Computed values

According to r²SCAN+rVV10, rhombohedral MgGeTe2 [#166] has a magnetic moment of 0.0 μ_B/atom.

At the HSE06+D3 level, orthorhombic Cd2ZnO3 [#36] shows a magnetic moment of 0.0 μ_B/atom.